Simulation summary

Ti3Cr3Al2C4 (P-3m1) by SevenNet-l3i5 (machine-learned potential) → elastic constant C44 70.91 GPa
Zn₂SeTe (P3m1) by PBEsol → bulk modulus 56 GPa